| Formula | Symmetry | Case | Functional | Remark | Resistivity at 300 K [μΩ cm] | lab value |
|---|---|---|---|---|---|---|
| TiMoN | Imma | - | PBEsol | - | 42 | - |
| TaZr2C3 | P4/nmm | - | PBEsol | - | 36 | - |
| Ti2LiSb3 | P-4m2 | on the lattice of Ti2ZnSb3 | r²SCAN | - | 101 | - |
| LaNbSi3 | P63/mmc | - | PBEsol | - | 53 | - |
| AlSc3Ru2 | P4/mmm | - | r²SCAN | - | 10 | - |
| RuIr | P4/nmm | - | PBEsol | - | 7 | - |
| TiAl6 | C2/m | - | PBEsol | - | 27 | - |
| Ti4GaN2S | P-6m2 | on the lattice of Ti4GaC2S | PBEsol | - | 32 | - |
| LaPdGa2Si | Imm2 | - | PBEsol | - | 29 | - |
| ZrPdAg2 | I4/mmm | - | r²SCAN | - | 52 | - |
| WCu5 | P-62m | - | PBEsol | - | 24 | - |
| ScZrRuCu | F-43m | - | PBEsol | - | 22 | - |
| ordered Mg0.25Cd0.75 | I4/mmm | on the lattice of MgAg3 | r²SCAN | - | 4 | - |
| Ti2GaSb3 | P-4m2 | - | PBEsol | - | 29 | - |
| C15 Laves phase BaPd2 | - | - | PBEsol | doubtful | 32 | - |
| Ta3Al | Cmcm | - | PBEsol | - | 37 | Ta3Al (phase not stated): resistivity = 489 μΩ cm |
| BaPdSi2 | R-3m | - | PBEsol | - | 31 | - |
| fcc copper | - | +1.8% shear strain between [001] and [110] | PBEsol | - | 2 | unstrained Cu (Fm-3m): resistivity = 1.67 μΩ cm (293 K, bulk) |
| Ti2GeN | R-3m | - | r²SCAN | - | 30 | - |
| TiNb2V2N5 | P3m1 | - | PBEsol | - | 38 | - |
| BaCa4Mg | P4/mmm | - | PBEsol | - | 46 | - |
| CaPdAuGa | R3m | - | PBEsol | - | 15 | - |
| SrAu2Zn | R-3m | on the lattice of SrRh2Zn | r²SCAN | - | 12 | - |
| PtNiCuAl3 | P3m1 | +2.4% uniaxial strain along [1-100] | r²SCAN | - | 10 | - |
| CuHfP2 | P4/nmm | - | r²SCAN | - | 25 | - |
| Y3IrPd2Al3 | P-62m | - | r²SCAN | - | 38 | - |
| HfWGeSi3 | P4mm | - | PBEsol | - | 20 | - |
| CaPdAg | Imma | on the lattice of CaPdCu | r²SCAN | - | 7 | - |
| Y4Sc | I4/m | - | PBEsol | - | 51 | - |
| La2GaNiB2N2 | P-4m2 | - | r²SCAN | - | 27 | - |
| TiRuSi | I4mm | - | r²SCAN | - | 69 | - |
| Zr3HfCN3 | I4mm | - | PBEsol | - | 13 | - |